First-principles data

In₂Ag₂GeSe₆ in Cc; r2SCAN+rVV10; bulk modulus: 34.6 GPa
C₁₂H₈O₁₀P₂W₂ in P-1; HSE; calculated smallest direct gap: 3.63 eV; calculated energy gap including spin-orbit interaction: 3.52 eV; calculated smallest direct gap including spin–orbit coupling (SOC): 3.59 eV
Ba3CoC4 in C2/m; r²SCAN; net magnetization: 0.00 μB per atom
In3TeSe3 in R-3; r2SCAN+rVV10; principal component of the electric field gradient at the indium site: 4.60 ×10²¹ V/m²; EFG asymmetry parameter η at the In site: 0.77; In quadrupolar coupling magnitude: 85.9 MHz; highest ν_NQR(In): 13.6 MHz; principal component of the electric field gradient at the tellurium site: -4.03 ×10²¹ V/m²; EFG asymmetry parameter η at the Te site: 0.00